Simulation summary

PBEsol predicts that Pb3SnSe4 (space group Cmmm) has a calculated band gap of 0.00 eV.